DFT results

Calculations on an O atom (bonded to 1 In, 2 Ga and 1 Zn; 2.95 Å from the defect) at an O vacancy (charge +2; the missing O was bonded to 3 Ga; nearest metals Ga at 1.7 Å, Ga at 2.1 Å, Ga at 2.7 Å, Ga at 2.7 Å and In at 3.3 Å) in amorphous InGaZnO4 quenched at 3 K/ps with HSE06 on r2SCAN geometries (remark: such values missed their lab check; a learned potential made the glass; includes a lasting rearrangement of the glass) yield a quadrupole coupling C_Q of ¹⁷O of -2.63 MHz.